{"compound": "sodium hexafluorophosphate", "space_group": "Fm-3m, No. 225", "system": "+4.5% (001) biaxial strain, out-of-plane dimension fixed", "method": "vdW-DF-C09", "calculated band gap [eV]": 6.78}
{"compound": "Zr2CP", "space_group": "P-3m1", "method": "r2SCAN", "resistivity at 300 K [μΩ cm]": 112.2}
{"compound": "HfZrNb2N4", "space_group": "Cmmm, No. 65", "method": "r2SCAN", "volume [Å³/atom]": 11.3}
{"compound": "anti-CdI2-type ditantalum carbide", "system": "at 6 GPa", "method": "LDA", "remark": "without LO-TO splitting", "highest zone-center phonon [cm-1]": 693}